| crystal | space group | theory | formation enthalpy [eV atom⁻¹] |
|---|---|---|---|
| LiO6RhSi2 | C2/c, No. 15 | r2SCAN | -2.37 |
| Mg2S23Zn22 | Pm, No. 6 | r2SCAN | -0.98 |
| Y2AuIn | Fm-3m | r2SCAN | -0.73 |
| Zn8Al7SbAs8S8 | R3m | r2SCAN | -0.70 |
| BaHg3ZnTe5 | P213 | r2SCAN+rVV10 | -0.59 |
| B3MoTi | Cmcm, No. 63 | r2SCAN | -0.87 |
| Co3Mo3NiSi4Ti | Pm, No. 6 | r2SCAN | -0.52 |
| AlGd7O32V8 | Fmm2, No. 42 | HSE06 | -3.01 |
| CuV2O6 | Pbam | r2SCAN+U+rVV10 | -1.89 |
| α-BaZn2As2 | Pnma | r2SCAN+rVV10 | -0.85 |
| AgF6V | R-3, No. 148 | r2SCAN | -2.55 |
| Ba5F36GeK7Li5Zn6 | Cm, No. 8 | r2SCAN | -3.19 |
| Nd2Be2O5 | C2/c | r2SCAN | -3.33 |
| Nb5N6 | C2/m | r2SCAN | -1.22 |
| magnesium scandium selenide (MgSc2Se4) | Cmcm, No. 63 | r2SCAN | -1.75 |
| BCo7Cs16Li16O32 | P1, No. 1 | r2SCAN+U | -1.66 |